First-principles data

compound, space group, functional, imaginary part of the interband dielectric function at 3 eV, imaginary part of the interband dielectric function at 5 eV
Y3Ga2Al7, Cmmm, r²SCAN, 20, 6.6